Q: What does r2SCAN meta-GGA give for an O atom (bonded to 1 In, 1 Ga and 1 Zn; to 2 In, 1 Ga and 1 Zn without the defect; 2.79 Å from the defect) at an O vacancy holding one H (charge -1; as H on metal; the missing O was bonded to 3 In; nearest metals In at 1.6 Å, In at 1.9 Å, In at 2.1 Å, Zn at 3.0 Å and Zn at 3.3 Å) in low-density amorphous InGaZnO4 (4.75 g/cm³) (remark: not checked against measurements; a learned potential made the glass; it may ionize in a larger cell; metals trap two of the electrons, and in HSE06 such forms are almost never as stable as charge +1; without the cell's charged background, about 0.2 eV higher per unit of positive charge; with the core hole its sign may differ)?
A: The O 1s binding energy shift without final-state effects, relative to the O average in the defect-free film is -0.57 eV and the O 1s binding energy shift in the initial-state approximation, relative to the same atom without the defect is -0.80 eV.